Computed values

Q: What does r2SCAN meta-GGA give for a chlorine–silicon defect pair (Cl_{C}–Si_{C}) in 4H-SiC [P6_3mc, No. 186] (4H polytype, charge +1, Cs symmetry, atom: the defect's Si, with 4 Si as neighbours) (remark: the structure may be metastable in r2SCAN)?
A: The largest wavenumber from the one-atom partial Hessian (rest of the lattice frozen) is 553 cm^-1, the ν̃_E (intermediate-stiffness axis, all other atoms fixed) is 533 cm^-1 and the Einstein-oscillator wavenumber ν̃_E for one atom vibrating along its axis of smallest force constant in an otherwise rigid lattice is 477 cm^-1.

Q: What does HSE06 at r²SCAN's lattice give for interstitial Li in diamond cubic Si [Fd-3m] (charge +1, Td symmetry, atom: the defect's Li, with 10 Si as neighbours)?
A: The Einstein wavenumber ν̃_E in the stiffest direction with the remaining atoms held fixed (supercell of 64 sites, one k-point) is 397 cm^-1.